compound	symmetry	case	functional	result
Pd8Te	I4/mmm	Pd and Te on each other's sites, charge: 0	r²SCAN	antisite pair formation energy (nearby sites) -0.06 eV
tellurium trioxide	R-3c	Te monovacancy	r2SCAN with HSE06 band edges	transition level ε(4+/3+) measured from the VBM 1.33 eV; transition level ε(4+/3+) measured down from the CBM 1.60 eV; transition level ε(3+/2+) measured from the VBM 1.81 eV; transition level ε(3+/2+) measured down from the CBM 1.12 eV; transition level ε(2+/+) measured from the VBM 2.17 eV; transition level ε(2+/+) measured down from the CBM 0.76 eV
LaInTeO₆	P-31c	(10-12) surface plane, terminated by O over 2 O	r²SCAN	surface relaxation Δz of the outer O atoms (relative to the slab center, outward positive) -0.02 Å
YNi₂P₂	I4/mmm	(101) surface plane, terminated by P over Ni	r²SCAN	specific surface energy 1.4 J/m^2